First-principles data

1. ScIrSi3 (I4mm): DFT (LDA) calculated band gap 0.0 eV